Computed values

When φ-AgIn2 in I4/mcm is calculated with DFT-HSE06, the lowest Γ-point phonon frequency excluding acoustic modes (imaginary reported as negative) is 52.20 cm^-1.
When MoCu2 in I4/mmm is calculated with HSEsol, the lowest Γ-point phonon frequency excluding acoustic modes (imaginary reported as negative) is 156.4 cm^-1.
We ran Stillinger-Weber (force field) on ordered ZnS0.5Te0.5 in R3m (shear strain of +5.4% between the [0001] and [1-100] directions) and found that its lowest Γ-point phonon frequency excluding acoustic modes (imaginary reported as negative) is 43.35 cm^-1.
When CoPdGe4 in R-3m (biaxially strained by -2% in the (0001) plane) is calculated with DFT-PBEsol, the lowest Γ-point phonon frequency excluding acoustic modes (imaginary reported as negative) is 63.40 cm^-1.
We ran r²SCAN+rVV10 on Ti2GeSSe5 in P3m1 and found that its lowest Γ-point phonon frequency excluding acoustic modes (imaginary reported as negative) is 22.99 cm^-1.
We ran PET-OMat-S (machine-learned potential) on Ag2CdGeS4 in I-42m (uniaxial [100] strain of -2%) and found that its lowest Γ-point phonon frequency excluding acoustic modes (imaginary reported as negative) is 37.13 cm^-1.
When Ti2S2SeTe in P3m1 is calculated with rVV10, the lowest Γ-point phonon frequency excluding acoustic modes (imaginary reported as negative) is 31.12 cm^-1.
When NbMoSi4 in P4/mmm is calculated with DFT-PBEsol, the lowest Γ-point phonon frequency excluding acoustic modes (imaginary reported as negative) is 185.9 cm^-1, the basal-plane ρe-ph at 300 K is 13.35 micro-ohm cm, the c-axis electron-phonon resistivity at 300 K is 40.78 micro-ohm cm, the electron-phonon coupling constant λ is 0.197 and the average distance an electron travels between collisions at 300 K is 13.19 nm.